Mo self-diffusion along the Σ11 (332)[1-10] symmetric tilt grain boundary in bcc Mo was studied in RPBE (remark: the same calculation in r2SCAN missed its lab check), where its molybdenum vacancy formation energy equals 1.72 eV and its Mo self-interstitial formation energy equals 2.17 eV.